DFT results

aqueous [Ca(H2PO4)(H2O)7]⁺ (dodecahedral, singlet, ligand bound by 1 phosphoryl O, protonated at phosphoryl O ×2; ligand, in any protonation state: phosphate) was studied in ωB97M-V/SMD//B3LYP-D4 with no outer waters, where its Wiberg bond order from Ca to the ligand's phosphoryl O equals 0.06, its lowest Wiberg bond order from Ca to water equals 0.04 and its highest Wiberg bond order from Ca to water equals 0.06.